Simulation summary

Compound & Symmetry & Theory & Result \\
\hline
Cs$_3$BaSbTe & P3m1 & DFT (r2SCAN) & volume 48 Å³ per atom \\
Li5Nb5W3O24 & P1 & hybrid DFT (HSE06) & theoretical band gap 4.3 eV \\